DFT results

According to r2SCAN+rVV10, the reaction SiMe(NMe2)3 → C7H20N3Si* + H* (by C-H scission; SiMe(NMe2)3 = tris(dimethylamino)(methyl)silane) on bare Mo(110) surface (supercell area of 1.12 nm²) has a C-H distance at the transition state (a bond that the reaction breaks) of 1.40 Å and a lower bound on the transition state's imaginary frequency of 997 cm-1. At the r2SCAN+rVV10 level, the reaction toluidine → C7H8N* + H* (by C-H scission; toluidine = p-toluidine) on bare W(110) (1.13 nm² cell) shows a C-H distance at the transition state (a bond that the reaction breaks) of 1.33 Å, a lower bound on the transition state's imaginary frequency of 481 cm-1 and a zero-point correction to the transition-state energy (relative to the separated reactants) of -0.19 eV. According to r2SCAN+rVV10, the reaction aniline → C6H6N* + H* (by C-H scission, on the surface's metal atoms) on bare tetragonal W2N(001), of the β-Mo2N type (1.46 nm² cell) (remark: the slab has a lower form) has a C-H distance at the transition state (a bond that the reaction breaks) of 1.54 Å, a lower bound on the transition state's imaginary frequency of 908 cm-1 and a zero-point correction to the transition-state energy (relative to the separated reactants) of -0.15 eV. According to r2SCAN+rVV10, the reaction SiMe2(C2H4CF3)(NMe2) → C7H15F3NSi* + H* (by C-H scission; SiMe2(C2H4CF3)(NMe2) = (dimethylamino)dimethyl(3,3,3-trifluoropropyl)silane) on bare Ru(0001) surface (supercell area of 1.01 nm²) (remark: crowded by its periodic images) has a C-H distance at the transition state (a bond that the reaction breaks) of 1.44 Å, a lower bound on the transition state's imaginary frequency of 875 cm-1 and a zero-point correction to the transition-state energy (relative to the separated reactants) of -0.17 eV. At the r2SCAN+rVV10 level, the reaction CH3* + H* → CH4(g) (recombinative desorption) at two neighbouring atoms of a step's edge (Si-CH3 and Si-H) on H-precovered 4H-SiC(000-1) surface with bilayer steps, bare only where the reaction needs open sites (surface supercell of 2.62 nm²) shows a C-H distance at the transition state (a bond that the reaction forms) of 1.25 Å, a Si-C distance at the transition state (a bond that the reaction breaks) of 2.29 Å, a Si-H distance at the transition state (a bond that the reaction breaks) of 2.11 Å and a lower bound on the transition state's imaginary frequency of 601 cm-1. At the r2SCAN+rVV10 level, the reaction Hhfac → C5HF6O2* + H* (by C-H scission; Hhfac = hexafluoroacetylacetone (enol)) on bare Cu(111) surface (supercell area of 0.88 nm²) shows a C-H distance at the transition state (a bond that the reaction breaks) of 1.69 Å and a lower bound on the transition state's imaginary frequency of 886 cm-1. At the r2SCAN+rVV10 level, the reaction Hf(OiPr)4 → C12H27HfO4* + H* (by C-H scission, on the surface's metal atoms; Hf(OiPr)4 = tetraisopropoxohafnium) on bare (100) face of TiN (supercell area of 1.78 nm²) shows a C-H distance at the transition state (a bond that the reaction breaks) of 1.72 Å, a lower bound on the transition state's imaginary frequency of 951 cm-1 and a zero-point correction to the transition-state energy (relative to the separated reactants) of -0.14 eV. At the r2SCAN+rVV10 level, the reaction CH3* + H* → CH4(g) (recombinative desorption) at neighbouring atoms of two dimers in one row (Si-CH3 and Si-H) on otherwise adsorbate-free Si(001)-(2×1) (surface supercell of 2.36 nm²) shows a C-H distance at the transition state (a bond that the reaction forms) of 1.41 Å, a Si-C distance at the transition state (a bond that the reaction breaks) of 2.10 Å, a Si-H distance at the transition state (a bond that the reaction breaks) of 1.91 Å and a lower bound on the transition state's imaginary frequency of 1314 cm-1. According to r2SCAN+rVV10, the reaction Ru(tmm)(CO)3 → C7H5O3Ru* + H* (by C-H scission; Ru(tmm)(CO)3 = tricarbonyl(trimethylenemethane)ruthenium) on bare Co(0001) surface (supercell area of 0.84 nm²) has a C-H distance at the transition state (a bond that the reaction breaks) of 1.73 Å, a lower bound on the transition state's imaginary frequency of 869 cm-1 and a zero-point correction to the transition-state energy (relative to the separated reactants) of -0.29 eV. At the r2SCAN+rVV10 level, the reaction Al(CH3)3(g) + H* → Al(CH3)2* + CH4(g) (exchange with a surface group; the molecule's C atom bonds to the surface group's H atom, and the rest of the molecule stays on the surface) at a surface Ga atom on H-covered GaN(0001) (H on three top atoms in four, 1.05 nm² cell) (remark: other bonds change too) shows a C-H distance at the transition state (a bond that the reaction forms) of 1.58 Å, a Al-C distance at the transition state (a bond that the reaction breaks) of 2.11 Å, a Ga-H distance at the transition state (a bond that the reaction breaks) of 2.01 Å and a lower bound on the transition state's imaginary frequency of 1161 cm-1. According to r2SCAN+rVV10, the reaction CH3* + H* → CH4(g) (recombinative desorption) at two bonded surface atoms (Ge-CH3 and Ge-H) on otherwise H-saturated Si(110) (surface supercell of 1.25 nm²) has a C-H distance at the transition state (a bond that the reaction forms) of 1.53 Å, a Ge-C distance at the transition state (a bond that the reaction breaks) of 2.19 Å, a Ge-H distance at the transition state (a bond that the reaction breaks) of 1.91 Å and a lower bound on the transition state's imaginary frequency of 1268 cm-1. At the r2SCAN+rVV10 level, the reaction AcOH → C2H3O2* + H* (by C-H scission; AcOH = acetic acid) on bare C54-TiSi2(001) (1.57 nm² cell) (remark: the slab has a lower form) shows a C-H distance at the transition state (a bond that the reaction breaks) of 1.61 Å and a lower bound on the transition state's imaginary frequency of 1047 cm-1. At the r2SCAN+rVV10 level, the reaction BuSH → C4H9S* + H* (by C-H scission; BuSH = butanethiol) on clean NiSi(010) (Pnma setting, b the shortest axis) (supercell area of 1.13 nm²) (remark: the slab has a lower form) shows a C-H distance at the transition state (a bond that the reaction breaks) of 1.61 Å and a lower bound on the transition state's imaginary frequency of 787 cm-1. At the r2SCAN+rVV10 level, the reaction Hacac → C5H7O2* + H* (by C-H scission, with further changes of bonds; Hacac = acetylacetone (enol)) on bare Pt(111) surface (supercell area of 1.07 nm²) (remark: its electronic state is in doubt) shows a C-H distance at the transition state (a bond that the reaction breaks) of 1.41 Å and a lower bound on the transition state's imaginary frequency of 823 cm-1. According to r2SCAN+rVV10, the reaction Al(CH3)3(g) + H* → Al(CH3)2* + CH4(g) (exchange with a surface group; the molecule's C atom bonds to the surface group's H atom, and the rest of the molecule stays on the surface) at a surface P atom on H-covered 2×2 InP(001) surface (one hydrogen bonded to each dimer, in-plane cell area 1.39 nm²) has a C-H distance at the transition state (a bond that the reaction forms) of 1.50 Å, a Al-C distance at the transition state (a bond that the reaction breaks) of 2.11 Å, a P-H distance at the transition state (a bond that the reaction breaks) of 1.67 Å and a lower bound on the transition state's imaginary frequency of 984 cm-1. At the r2SCAN+rVV10 level, the reaction CH3* + H* → CH4(g) (recombinative desorption) at two bonded surface atoms (Al-CH3 and N-H) on otherwise clean GaN(10-10) surface (surface supercell of 1.32 nm²) shows a C-H distance at the transition state (a bond that the reaction forms) of 1.39 Å, a Al-C distance at the transition state (a bond that the reaction breaks) of 2.12 Å, a N-H distance at the transition state (a bond that the reaction breaks) of 1.44 Å and a lower bound on the transition state's imaginary frequency of 1401 cm-1. According to r2SCAN+rVV10, the reaction Hf(NMe2)4 → C8H23HfN4* + H* (by C-H scission; Hf(NMe2)4 = tetrakis(dimethylamido)hafnium) on bare WC(0001), ending in W (supercell area of 0.88 nm²) (remark: crowded by its periodic images) has a C-H distance at the transition state (a bond that the reaction breaks) of 1.53 Å, a lower bound on the transition state's imaginary frequency of 1130 cm-1 and a zero-point correction to the transition-state energy (relative to the separated reactants) of -0.13 eV. According to r2SCAN+rVV10, the reaction Ru(dmpd)2 → C14H21Ru* + H* (by C-H scission, on the surface's metal atoms; Ru(dmpd)2 = bis(2,4-dimethylpentadienyl)ruthenium) on bare cubic TaN(100), distorted (supercell area of 1.54 nm²) (remark: its electronic state is in doubt; other bonds change too; the ideal slab's distortion is peculiar to this cell) has a C-H distance at the transition state (a bond that the reaction breaks) of 1.51 Å, a lower bound on the transition state's imaginary frequency of 912 cm-1 and a zero-point correction to the transition-state energy (relative to the separated reactants) of -0.25 eV.